First-principles data

Crystal & Space group & System & Functional & Remark & Result \\
\hline
tetragonal Ca$_{2}$InO$_{3}$F & P4/nmm & - & r²SCAN shifted to the HSE06 gap & - & refractive index at 589 nm (E ⊥ c) 1.80; index of refraction for c-polarized light (589 nm) 1.82 \\
UCm2N4 & Pbam & - & r2SCAN & - & separation of the two highest valence bands in the VBM spin channel 0.00 eV \\
hexagonal GdNi$_{2}$Ga$_{3}$ & P6/mmm & 155Gd Mössbauer spectrum & r2SCAN & - & Gd Mössbauer isomer shift with respect to a source in SmPd$_{3}$ 0.50 mm/s; quadrupole coupling eQV_zz at the Gd site 5.59 mm/s; V$_{zz}$(Gd) 12.7 ×10²¹ V/m²; EFG asymmetry (Gd) 0.01 \\
C6H8NO3P & P21 & - & r²SCAN+rVV10 & - & V$_{zz}$(P) 3.25 ×10²¹ V/m²; EFG asymmetry (P) 0.07; V$_{zz}$(N) 3.40 ×10²¹ V/m²; EFG asymmetry (N) 0.22; magnitude of e²qQ/h at the N site 1.68 MHz; highest ν$_{NQR}$(N) 1.35 MHz \\
orthorhombic FeSb & Pmma & - & r²SCAN+rVV10 & - & total spin mag. moment incl. SO coupling 2.65 μB per formula unit \\
orthorhombic NaHgReO$_{4}$ & Cmcm & - & r²SCAN+rVV10 shifted to the HSE06 gap & - & refractive index at 589 nm for light polarized along a 2.02; real part of the refractive index for E ∥ b at 589 nm 2.09; index of refraction for c-polarized light (589 nm) 2.03 \\
monoclinic MgTa$_{6}$C$_{3}$S$_{6}$ & C2/m & - & r2SCAN & metallic, and in good metals electrons carry most of the heat & Pugh ratio (K/G) 1.60; P-wave velocity V$_{P}$ 4.74 km/s; shear wave velocity 2.77 km/s; v$_{m}$ 3.07 km/s; Debye temperature 364 K; minimum lattice contribution to the thermal conductivity 0.90 W/mK \\
orthorhombic NbV$_{3}$Se$_{2}$S$_{6}$ & Pmm2 & - & r²SCAN+rVV10 & - & Pugh ratio (K/G) 1.75; P-wave velocity V$_{P}$ 4.34 km/s; shear wave velocity 2.47 km/s; v$_{m}$ 2.75 km/s; Debye temperature 306 K; minimum lattice contribution to the thermal conductivity 0.72 W/mK \\
orthorhombic BaRhNp$_{2}$S$_{4}$ & Cmcm & - & r2SCAN & - & net spin moment 0.0 μB per atom \\
orthorhombic CaCu$_{2}$In$_{3}$ & Cmcm & - & r2SCAN & - & average Ca Bader charge 1.38 e; average Cu Bader charge -0.34 e; average In Bader charge -0.23 e \\
cubic V$_{3}$Al$_{2}$N & P4$_{1}$32 & - & r2SCAN & - & shear modulus 133 GPa; Young's modulus E 328 GPa; Poisson ratio 0.24; ρ 5.13 g/cm^3; bulk modulus 207 GPa; universal anisotropy factor A$_{U}$ 0.03 \\
TlPuCl6 & R-3 & - & r²SCAN+rVV10 & - & NN Pu–Cl separation 2.51 Å; NN Tl–Cl separation 3.15 Å \\
tetragonal Ti$_{4}$CrAu$_{3}$ & P4/mmm & - & r2SCAN & - & volume 16 A^3/atom \\
orthorhombic BaB$_{5}$O$_{7}$F$_{3}$ & Cmc2$_{1}$ & - & r2SCAN & - & shear modulus 25.5 GPa; Young's modulus E 60.4 GPa; Poisson ratio 0.18; ρ 3.15 g/cm^3; bulk modulus 26.7 GPa; universal anisotropy factor A$_{U}$ 10 \\
orthorhombic Nb$_{2}$NiTe$_{5}$ & Cmcm & - & r²SCAN+rVV10 & - & total solar absorptance of an opaque surface 56 %; T$_{lum}$ (film thickness 10 nm) 34 %; spectral extent of optical hyperbolicity 0.00 eV; average interband contribution to Im(ε) in the 800–2500 nm range 16 \\
monoclinic KCuCrCl$_{6}$ & C2 & - & r²SCAN+U+rVV10 & - & volume 25 A^3/atom \\
tetragonal Ga$_{2}$PoS$_{4}$ & I4/m & - & r2SCAN & - & effective mass of electrons 0.44 m₀ \\
rhombohedral AgSbTe$_{2}$ & R-3m & - & r²SCAN+rVV10 & - & Fermi-level DOS projected onto Ag 4d orbitals (per eV per Ag atom) 0.062; Fermi-level DOS projected onto Sb 5s orbitals (per eV per Sb atom) 0.084; Fermi-level DOS projected onto Sb 5p orbitals (per eV per Sb atom) 0.17; Fermi-level DOS projected onto Te 5s orbitals (per eV per Te atom) 0.010; Fermi-level DOS projected onto Te 5p orbitals (per eV per Te atom) 0.26 \\
Sr5Pt2Au2 & Cmce & - & r2SCAN & - & theoretical electronic band gap 0.0 eV \\
C3H5N7O2 & Cc & - & r²SCAN+rVV10 shifted to the HSE06 gap & - & E$_{onset}$ (direct absorption, α = 1/μm) 4.45 eV; theoretical optical absorption onset relative to E$_{g}$ 0.29 eV; E$_{onset}$ (direct absorption, α = 10/μm) 4.51 eV; coefficient of direct absorption for 589 nm light 0.00 per μm; theoretical maximum power conversion efficiency of a 0.5 μm thick solar cell from direct absorption 0.0 % \\
monoclinic V$_{3}$MnIr$_{6}$ & P2$_{1}$/m & - & r2SCAN & - & Fermi-level DOS projected onto V 3d orbitals (per eV per V atom) 0.78; Fermi-level DOS projected onto Mn 3d orbitals (per eV per Mn atom) 0.43; Fermi-level DOS projected onto Ir 5d orbitals (per eV per Ir atom) 0.36 \\
orthorhombic CuGeF$_{5}$ & Immm & - & r2SCAN & - & NN Ge–F separation 1.78 Å; NN Cu–F separation 1.99 Å \\
monoclinic K$_{2}$ZnP$_{4}$O$_{12}$ & Cc & - & r²SCAN shifted to the HSE06 gap & - & E$_{onset}$ (direct absorption, α = 1/μm) 7.76 eV; theoretical optical absorption onset relative to E$_{g}$ 0.70 eV; E$_{onset}$ (direct absorption, α = 10/μm) 8.73 eV; coefficient of direct absorption for 589 nm light 0.00 per μm; theoretical maximum power conversion efficiency of a 0.5 μm thick solar cell from direct absorption 0.0 % \\
tetragonal Pd$_{2}$AuZn$_{4}$ & I4/mmm & - & r2SCAN & - & C$_{abs}$/V of a small sphere in water (400–700 nm) 30 μm²/μm³; C$_{abs}$/V of a small sphere in water (700–1350 nm) 2.4 μm²/μm³ \\
La2HfPd9 & P4/mmm & - & r2SCAN & - & Fermi-level density of states 0.22 per eV per atom \\
monoclinic Ba$_{2}$PtAgZn & P2$_{1}$/m & - & r2SCAN & - & spectral extent of optical hyperbolicity 0.00 eV; average interband contribution to Im(ε) in the 800–2500 nm range 29 \\
orthorhombic PtZnSi & Pnma & - & r2SCAN & - & CIELAB lightness 76; CIE a* 4; CIELAB b* 2; chroma C* 5 \\
orthorhombic La$_{2}$YTe$_{4}$ & Imma & - & r²SCAN+rVV10 & - & Fermi-level density of states 0.34 per eV per atom \\
trigonal EuNiIO$_{6}$ & P312 & - & HSE06 & - & theoretical electronic band gap 1.8 eV \\
triclinic CaMg$_{3}$Si$_{3}$O$_{10}$ & P-1 & - & r2SCAN & - & energy separation between the two highest valence bands 0.00 eV \\
monoclinic GdYI$_{6}$ & C2 & - & r²SCAN+rVV10 & - & asymptotic Curie temperature -0.47 K \\
monoclinic RbZnPS$_{4}$ & P2$_{1}$/m & - & r²SCAN+rVV10 & - & occupation n_4p per Rb atom 6.0; band center ε_4p − E$_{VBM}$ of occupied Rb states -10.65 eV; occupation n_3d per Zn atom 10; band center ε_3d − E$_{VBM}$ of occupied Zn states -6.43 eV; occupation n_3p per P atom 2.8; occupation n_3p per S atom 4.8 \\